DFT results

Formula, Symmetry, Theory, Result
Pt₅PdSb₂, "Pbam, No. 55", r²SCAN, modulus of the antimony nuclear quadrupole coupling e²Qq/h 103 MHz; position of the highest-frequency peak in the antimony NQR spectrum 29.2 MHz
UBr₄F, "I4/m, No. 87", r2SCAN+rVV10, F 2p electron count per atom (filled states) 5.3; occupied F 2p band centre relative to the VBM -5.59 eV
Ca2InSi, P21/m, r²SCAN, modulus of rigidity (G) 30.5 GPa; modulus of elasticity 74.3 GPa; Poisson's ratio 0.22; crystallographic density Dx 3.36 g/cm3; bulk modulus B 43.8 GPa; elastic anisotropy (universal index) 0.42
GaGd₃S₆, "Cmc2₁, No. 36", HSE, computed band gap 3.0 eV